According to GGA-PBEsol, ScAgGa2 in P4/mmm, #123 has a V/N of 17.1 A^3/atom.
At the r²SCAN level, Sr2BeN2 in I4/mmm, #139 shows a lowest q = 0 optical phonon frequency ν_opt (minus sign if imaginary) of 109.9 cm^-1, an average ε∞ of 5.028 and an orientationally averaged refractive index in the long-wavelength limit of 2.242.
According to r²SCAN, Sn3Pb3S2Se4 in C2, #5 (remark: doubtful: the cells may differ in a second way, such as a distortion that only some of them made, so their differences needn't come from the stated change) has a V/N of 27.8 A^3/atom.
At the HSE06 level, NiCu2Sn4 in C2/m shows a lowest q = 0 optical phonon frequency ν_opt (minus sign if imaginary) of 72.71 cm^-1.
At the LDA level, SrWF6 in P312, #149 shows a V/N of 15.4 A^3/atom.
According to r²SCAN, Sr4Mg2Sb3As in Cm, #8 has a ΔEf of -1.16 eV atom⁻¹.
According to r²SCAN, Pd4AuIn in C2/m, #12 (at p = 6 GPa) has an a-axis length of 8.830 angstrom, a length of lattice vector b of 3.897 angstrom, a unit cell dimension c of 5.694 angstrom, a density of 13.17 g/cc, a mean nearest-neighbour distance of 2.780 angstrom and a shortest In–neighbor distance in the first coordination shell of 2.777 angstrom.
According to GGA-PBEsol, lithium tetrabromozincate (Li2ZnBr4) in P-42m, #111 has a compression modulus of 14 GPa.
At the HISS level, Ta2MoWC2 in P3m1, #156 shows a density of states within about 0.2 eV of the Fermi energy of 0.314 states/eV per atom.
At the LDA level, NiRhCu8 in P2/m shows a computed band gap of 0.00 eV.
At the HSE06 level, ZrAgIn2 in P4/mmm, #123 shows a stiffness matrix element C13 of 67.15 GPa, a stiffness matrix element C33 of 151.7 GPa, a stiffness matrix element C44 of 57.84 GPa, a Voigt-Reuss-Hill Poisson ratio ν_VRH of 0.274, a polycrystalline P-wave velocity of 4.341 km/s and a polycrystalline transverse sound velocity of 2.422 km/s.
At the LDA level, LiSrP in P-6m2, #187 (-2.4% equibiaxial strain in (11-20)) shows an energy relative to the unstrained structure of 9.636 meV per atom and a half-trace of the in-plane stress tensor (compression negative) of -3.074 GPa.
According to TASK, Mg3Zn4Te7 in R3m, #160 has a computed smallest direct gap of 2.709 eV.
At the PET-OMat-S (machine-learned potential) level, Sn5C2Ge3 in Cm, #8 shows a Voigt–Reuss–Hill shear modulus of 36.47 GPa, a Young's modulus (Voigt–Reuss–Hill average) of 91.39 GPa, a Voigt-Reuss-Hill Poisson ratio ν_VRH of 0.253, a Vickers hardness (empirical model) of 5.507 GPa, a polycrystalline P-wave velocity of 4.341 km/s and a polycrystalline transverse sound velocity of 2.497 km/s.
At the HSE06 level, MgCdZn2S4 in R3m, #160 shows a computed smallest direct gap of 2.790 eV.
According to HSEsol, Co3NiSi4 in R3, #146 has a density of states within about 0.2 eV of the Fermi energy of 0.277 states/eV per atom.
At the r²SCAN level, LuHgOS in Cmme, #67 shows a V/N of 18.8 A^3/atom.
At the r²SCAN level, Pb3Zn2Se5 in C2/m, #12 shows a ΔEf of -0.59 eV atom⁻¹.
According to PET-OMat-S (machine-learned potential), Cd3SnTe4 in I-42m, #121 (remark: without LO-TO splitting) has a maximum zone-center phonon frequency (no LO-TO splitting) of 132 cm^-1.
According to AM05, CaBi2 in Cmcm, #63 (remark: doubtful: it includes the strain energy of another functional's geometry) has a ΔEf of -0.56 eV atom⁻¹.
According to GGA-PBEsol, NaLiZrSe3 in C2/m, #12 has an effective mass of electrons of 0.56 m₀.
According to HSE06, K4HCl2Br in P2/m, #10 has a computed band gap of 4.83 eV.
At the LDA level, Co3Al2Ge2 in Immm, #71 (remark: doubtful: it includes the strain energy of another functional's geometry) shows a ΔEf of -0.46 eV atom⁻¹.
According to HSE06, ilmenite-type LiNbO3 in R-3 (-1% biaxial strain in the (11-20) plane) has a computed band gap of 5.55 eV. Experimentally, unstrained LiNbO3 (R3c) has a band gap of 4.0 eV (approximate value).